First-principles data

YSc4InN6 (Pm) was studied in r²SCAN, where its formation enthalpy equals -1.74 eV per atom. Within LDA, NaBiSn2O6 (Imm2) (remark: doubtful: it includes the strain energy of another functional's geometry) is found to have a formation enthalpy of -1.88 eV per atom. Within LAK, Ca4Co (Pm-3m) is found to have a formation enthalpy of 0.32 eV per atom. CuSiPS (R3m) was studied in WC (remark: doubtful: it includes the strain energy of another functional's geometry), where its formation enthalpy equals -0.37 eV per atom.